When tris(dimethylamino)silane adsorbed on methylated amorphous SiO2 with 2.8 Si-CH3/nm² and 1.4 OH/nm² (model of SiOCH) (1.45 nm² cell) is calculated with r2SCAN+rVV10 (remark: one patch of a glass that a learned potential made; the slab may have a lower form), the dipole moment change per cell upon adsorption (positive end outward = positive) is 0.25 e Å, the zero-point energy correction to the adsorption energy is 0.05 eV and the ΔS_ads^harm at 250 °C, 1 bar is -201 J/(mol K).

We ran RPBE on rescaled r2SCAN geometries on a free-standing (111) slab, 1.1 nm thick, of metallic rhodium (Rh) (Fm-3m) (5 atomic layers, with 8 N atoms/nm² adsorbed in an ordered layer on the top face) (remark: this method missed its lab check on elements' work functions) and found that its (Φ_top + Φ_bottom)/2 is 5.42 eV.